PBE+D3(BJ) predicts that 2H-tin(IV) sulfide [P-3m1] (-1.5% uniaxial strain parallel to [1-100]) has a computed band gap of 1.16 eV. As measured, unstrained SnS2 (CdI2 type, berndtite, P-3m1) has a band gap of 2.2 eV.

PBEsol gives ZrIn [P4/nmm] a computed band gap of 0.00 eV.

WC predicts that LiGa [Fd-3m] has a computed band gap of 0.00 eV.

HSE06@PBE gives K4BrF3 [Pm-3m] a computed band gap of 6.85 eV.